Within DFT-PBEsol, the band of the Si-O stretch of OH bonded to Si (one mode per cell) at the reacting site after the step O-SiMe3* + MgCp2 → O-Mg(C5H5)* + Si(C5H5)Me3 (earlier: SiMe3(NMe2) binds at O-H and loses NMe2 as HNMe2) on α-cristobalite SiO2(101) surface with 4.9 single silanol groups per nm² (1.6 nm² supercell) (remark: not checked against measurements; the product may have lower forms; rough, from few k-points) is found to have a total in-plane IR intensity per cell (both components added) of 210 km/mol.